Computed values

We ran GW (G0W0@PBE) on cubic perovskite barium metatitanate (+1% uniaxial strain along [001]) and found that its theoretical E$_{gap}$ is 2.99 eV. Experimentally, unstrained BaTiO3 (Pm-3m) has a band gap of 3.41 eV (thermal gap from high-temperature equilibrium conductivity (above 600 C), conductivity minimum vs PO2).
We ran PET-OMat-S (machine-learned potential) on B2 MgY [Pm-3m] (started as CsCl type) and found that its G$_{H}$ is 21.87 GPa, its E$_{VRH}$ is 55.45 GPa, its single-crystal elastic constant C11 is 51.40 GPa, its single-crystal elastic constant C12 is 34.00 GPa, its single-crystal elastic constant C44 is 39.80 GPa and its isotropic Poisson ratio (VRH) is 0.268. In the lab, it shows a shear modulus of 26.8 GPa (Voigt average from measured stiffnesses), a C11 of 53.3 GPa, a C12 of 36.4 GPa and a C44 of 39 GPa.
We ran PET-OMat-S (machine-learned potential) on Cs$_{6}$CdZnCl$_{10}$ [I$\bar{4}$2m] and found that its bulk modulus is 10 GPa.
We ran PBEsol on Ga$_{3}$ScAl$_{2}$N$_{6}$ [P31m] and found that its length of lattice vector a is 5.583 Å, its c-axis lattice parameter is 5.105 Å, its mass density is 4.725 g/cm^3 and its average nearest-neighbor distance ⟨d$_{NN}$⟩ is 1.928 Å.
We ran PBE+D3(BJ) on Mo$_{2}$SSe$_{2}$Te [P3m1] (+1% biaxial strain in the (0001) plane) and found that its volume per atom is 20.4 Å^3/atom.
We ran PBE+D3 on InGaAlSb3 [Imm2] (-0.5% uniaxial strain along [001]) (remark: doubtful: the gap is so narrow that the bands may be crossed or inverted) and found that its theoretical E$_{g}$ (direct) is 0.118 eV.
We ran SevenNet-l3i5+D3(BJ) (machine-learned potential) on SiGeO$_{4}$ [P1] and found that its volume per atom is 15.5 Å^3/atom.
When InGa$_{2}$AlP$_{4}$ [Cm] is calculated with PET-MAD-S 1.6+D3(BJ) (machine-learned potential), the volume per atom is 21.3 Å^3/atom.